{"compound": "ordered Sr₂SnTe₀.₅Se₂.₅", "space_group": "C2/m", "method": "DFT-r2SCAN", "volume [Å³/atom]": 31.2}